First-principles data

When MnFe$_5$CoGe [Pm, #6] is calculated with DFT (PBEsol), the cell volume per atom is 11.1 Å³ per atom.
We ran DFT (PBEsol) on Li5MnPt6 [Immm] (spins alternating (110) planes) and found that its cell volume per atom is 13.4 Å³ per atom.
We ran DFT (PBEsol) on NbMoTi$_2$O$_8$ [C222, #21] (-1.5% biaxial strain in the (001) plane) and found that its cell volume per atom is 11.8 Å³ per atom.
We ran DFT (r2SCAN) on Si$_5$GeSn$_4$ [R3m, #160] (+1% biaxial strain in the (10-10) plane, other dimensions held) and found that its DOS within ~0.2 eV of E$_F$ is 0.019 states/eV per atom, its total energy per atom referenced to zero strain is 2.472 meV per atom and its mean biaxial stress (tension positive) is 1.570 GPa.
We ran r2SCAN+rVV10 on manganese tetraboride [Immm, #71] (spins up-up-down) and found that its DOS within ~0.4 eV of E$_F$ is 0.090 states/eV per atom, its spin polarization near the Fermi level is -1.19 %, its highest spin magnetic moment among all atomic sites is 0.729 Bohr magnetons and its energy difference ΔE with respect to the FM-initialised solution is -13.70 meV per Mn atom.
We ran WC on Nb$_2$SC MAX phase and found that its DOS within ~0.2 eV of E$_F$ is 0.450 states/eV per atom.
When MoSnPtS$_6$ [P3m1, #156] is calculated with rev-vdW-DF2, the E$_f$ is -0.52 eV atom⁻¹.
We ran MACE-MPA-0 (machine-learned potential) on Er$_3$GaO [Pm$\bar{3}$m, #221] and found that its lowest Γ-point phonon frequency excluding acoustic modes (imaginary reported as negative) is 89.98 1/cm.
We ran MACE-MPA-0 (machine-learned potential) on HgSnPb3Te5 [#160] and found that its cell volume per atom is 33.5 Å³ per atom.
When Nb$_4$CoPt$_3$Al$_4$ [Pm, #6] (-2.4% uniaxial strain along [010], other dimensions held) is calculated with DFT (PBEsol), the DOS within ~0.4 eV of E$_F$ is 0.586 states/eV per atom, the total energy per atom referenced to zero strain is 7.022 meV per atom and the uniaxial stress (tension positive) is -6.015 GPa.
We ran hybrid DFT (HSE06) on Ag$_2$Zn$_3$Ga$_3$ [R32, #155] and found that its E$_f$ is -0.01 eV atom⁻¹.
We ran hybrid DFT (HSE06) on W$_2$VO$_6$ [P4$_2$/mnm, #136] and found that its calculated band gap E$_g$ is 0.00 eV.
When Ti$_3$Ru$_3$IrPt$_2$Sn$_3$ [Imm2, #44] (+1.5% uniaxial strain along [100]) is calculated with hybrid DFT (HSE06), the calculated band gap E$_g$ is 0.00 eV.
We ran DFT (PBEsol) on Co$_9$ZnGa$_2$ [P4/mmm, #123] (at 4 GPa) and found that its magnetic moment per atom is 1.03 μ_B/atom.
We ran DFT (PBEsol) on Ag$_2$HfTeO$_6$ [Fm$\bar{3}$m, #225] and found that its calculated minimum direct band gap is 1.838 eV.
When CCl4 [I-42m] is calculated with GW (G₀W₀@HSE06), the onset of the high-absorption region (α ≥ 10/μm) is 10.03 eV, the R(589 nm) is 5.092 %, the refractive index at 589 nm is 1.583, the imaginary part of the refractive index at 589 nm is 0.000, the refractive index at 193 nm is 1.688 and the imaginary part of the refractive index at 193 nm is 0.000.
We ran TASK on vacancy-ordered double perovskite Rb2SeBr6 [Fm-3m] and found that its directionally averaged hole effective mass (harmonic mean) is 2.206 m_0.
We ran DFT (r2SCAN) on Mn6CAs2 [P-31m] (at 10 GPa) and found that its DOS within ~0.2 eV of E$_F$ is 0.534 states/eV per atom, its spin polarization near the Fermi level is -4.20 % and its highest spin magnetic moment among all atomic sites is 3.007 Bohr magnetons.
We ran DFT (PBEsol) on Hf2IrRhCo2Ga2 [P-4m2] and found that its magnetic moment per atom is 0.23 μ_B/atom.
We ran DFT (PBEsol) on RhCo$_3$O [Pm$\bar{3}$m, #221] and found that its E$_f$ is -0.08 eV atom⁻¹.
When V$_2$Se [P4/nmm, #129] (+0.8% uniaxial strain along [001]) is calculated with PBEsol+DMFT, the largest lasting magnetic moment of any d shell in the paramagnetic regime is 0.282 Bohr magnetons, the max. instantaneous d moment is 1.906 Bohr magnetons and the m*/m$_{band}$ is 1.313.
We ran DFT (r2SCAN) on Mg$_3$Cd$_3$S$_4$Se$_2$ [P3m1, #156] (+3% biaxial strain in the (0001) plane) and found that its directionally averaged hole effective mass (harmonic mean) is 0.561 m_0, its total energy per atom referenced to zero strain is 11.99 meV per atom and its mean biaxial stress (tension positive) is 2.555 GPa.
When GaSe$_2$ [P1, #1] is calculated with hybrid DFT (HSE06), the calculated minimum direct band gap is 1.510 eV.
We ran hybrid DFT (HSE06) on NpNi$_2$Si$_2$ [I4/mmm, #139] (remark: not the ground state) and found that its DOS within ~0.2 eV of E$_F$ is 0.484 states/eV per atom, its spin polarization near the Fermi level is -28.52 % and its highest spin magnetic moment among all atomic sites is 3.135 Bohr magnetons.